Calculations on the (110) surface plane of Ag2CdGeSe2Te2 [Fmm2] (15.3 Å thick film) with LDA (remark: doubtful: it includes the strain energy of another functional's geometry) yield a surface energy σ of 0.42 J m-2. Calculations on the (110) surface of Y3Cu4Zn2 [C2/m] (15.5 Å film) with GGA-PBEsol yield a density of states within about 0.2 eV of the Fermi energy of 0.781 states/eV per atom.